{"compound": "low-density a-InGaZnO4 (ρ = 4.75 g/cm³)", "system": "O atom (bonded to 1 In and 2 Ga; 3.58 Å from the defect) at an O vacancy (charge +2; the missing O was bonded to 1 In and 2 Zn; nearest metals In at 2.3 Å, Zn at 2.5 Å, Zn at 2.8 Å, Ga at 3.2 Å and Ga at 3.4 Å)", "method": "LAK on r²SCAN geometries", "remark": "such values missed their lab check; a learned potential made the glass", "electric quadrupole coupling constant C_Q of the O-17 nucleus [MHz]": 4.06}